Simulation summary

Calculations on the reaction O-H* + VCl4 → O-VCl3* + HCl (first ligand exchange) on α-cristobalite SiO₂(101) terminated by 4.9 non-geminal single silanol groups per nm² (cell cross-section 1.63 nm² parallel to the surface) with rev-vdW-DF2//r²SCAN+rVV10 (remark: not checked against measurements) yield an adsorption energy before reaction (negative if bound) of -0.51 eV, a reaction energy (from the separated reactants to the separated products) of 0.05 eV, a reaction energy (from the separated reactants to the separated products, at the best site found) of -0.10 eV, a reaction energy (from the separated reactants to the adsorbed products, before desorption) of -0.25 eV and a desorption energy of the gaseous product of 0.30 eV.

With r²SCAN+rVV10, we obtain for the etch step (*Ge)2GeF2 + H2O(g) → (*Ge)GeF2(OH) + *GeH (H2O breaking the Ge-Ge back bond; once the site has reacted with 1 F2) on Ge(111), with one F on each top Ge atom (1.25 nm² cell) (remark: not checked against measurements; an adsorbed atom starts beneath the surface) an adsorption energy before reaction (negative if bound) of -0.65 eV, a reaction energy (from the separated reactants to the product) of 0.14 eV and a reaction energy (from the separated reactants to the product, at the best site found) of 0.01 eV.

Calculations on the etch step (*N)2(*NH)SiF + HF(g) → (*N)(*NH)SiF2 + *NH (HF breaking the Si-N back bond (to *N)) on β-Si3N4(0001) with 6.0 OH and 6.0 NH per nm² (1.50 nm² cell) with HSE06-D3(BJ)//r²SCAN+rVV10 (remark: not checked against measurements; the surface is metastable, as it has a lower form) yield an adsorption energy before reaction (negative if bound) of -0.56 eV.

With HSE06-D3(BJ)//r²SCAN+rVV10, we obtain for the etch step (*Si)2SiBr2 + HBr(g) → (*Si)SiBr3 + *SiH (HBr breaking the Si-Si back bond; once the site has reacted with 1 HBr) on Si(111) surface with each topmost Si atom bonded to one H atom (computational cell spanning 1.15 nm² in the surface plane) (remark: not checked against measurements) an adsorption energy before reaction (negative if bound) of -0.30 eV and a reaction energy (from the separated reactants to the product, at the best site found) of -0.33 eV.